Computed values

compound  symmetry  case  theory  remark  result
aqueous-phase complex formation equilibrium [Fe(H$_2$O)$_6$]³⁺ + C$_2$H$_3$O$_2$⁻ ⇄ [Fe(C$_2$H$_3$O$_2$)(H$_2$O)$_5$]²⁺ + H$_2$O  -  ligand, in any protonation state: acetate  ωB97M-V/SMD//B3LYP-D4 with no outer waters  this method missed its lab check; the method's mean absolute error on like measurements is 8.1 log units  log stability constant (log₁₀ K) at 25 °C 15.6; standard reaction Gibbs energy at 25 °C -89.3 kJ mol⁻¹
gaseous MoI  -  name: molybdenum monoiodide  B2GP-PLYP-D3(BJ)//ωB97X-D3(BJ)  not checked against measurements  EA_ad 1.32 eV
5-layer stack of WS2 in AbA BaB CbC BaB AbA stacking  -  atomic planes listed from the bottom, A/B/C for anions and a/b/c for cations  optB86b-vdW  not checked against measurements  E$_v$ vs. top-surface vacuum level -5.351 eV; vacuum-aligned CBM (top-side vacuum reference) -4.244 eV
layered hexagonal (held flat) Al0.75Sc0.25N with La on 8.33% of the cation sites  -  clamped to the wurtzite phase's (0001) plane at +2% biaxial strain, one quasi-random Al32Sc12La4N48 cell  PBEsol  not checked against measurements  unit-cell dimension a 3.363 Å; c lattice parameter 4.542 Å
diamond cubic Si  Fd-3m, No. 227  gallium-vacancy complex, spin-polarized, total moment 0 μB at charge state +1 and 1 μB at charge state 0  HSE06  such values missed their lab check  Franck–Condon relaxation energy in charge state +1 after a vertical transition from charge state 0 0.16 eV; S (q = +1, from the q = 0 geometry) 12; 1D effective phonon energy ħΩ, charge +1, +1/0 CCD 14 meV; Franck–Condon relaxation energy in charge state 0 after a vertical transition from charge state +1 0.17 eV; S (q = 0, from the q = +1 geometry) 14; 1D effective phonon energy ħΩ, charge 0, +1/0 CCD 12 meV
densified form of amorphous SiO$_2$  -  reaction Si-O + HF → Si-F + H-O of one molecule with one Si-O bond, at one 1.64 Å bond picked for a low product, with the attacked Si bonded to 4 O, and the leaving O to 2 Si at an angle of 123° to the bond, at the transition state  r2SCAN+rVV10  the glass is a bond-switching model; a higher saddle may lie on the way  magnitude of the imaginary frequency with all other glass atoms fixed 588 cm⁻¹; distance between the attacked Si and the leaving O 1.78 Å; distance from the molecule-derived F to the attacked Si site 1.89 Å; distance between the F of the molecule and the transferred H 1.19 Å; d(O_leaving–H_transferred) 1.18 Å
substrate-free Hf$_{0.5}$Zr$_{0.5}$O$_2$ film 2 cation layers thick, cut parallel to the (110) plane of the tetragonal P42/nmc crystal  -  3.6 x 3.6 x 5.2 Å reference cell for hkl, interleaved Hf and Zr planes, top and bottom surfaces each with 2 H$_2$O adsorbed per 26 Å² cell  LDA on r2SCAN+rVV10 geometries  the same calculation in r2SCAN+rVV10 missed its lab check; the bare film was held to its symmetry  average adsorption energy E$_{ads}$ per H$_2$O molecule, referenced to the clean slab (negative if favourable) -3.141 eV
gaseous AsN  -  name: arsenic mononitride  PBE0-D3(BJ)//ωB97X-D3(BJ)  -  vertical ionization potential 11.16 eV; AIE 11.19 eV